crystal  symmetry  system  theory  energy of formation [eV]
MgAlB4  No. 71  neutral Mg-site vacancy (VMg), 24 atoms per supercell, pure elements as reference  rev-vdW-DF2  2.0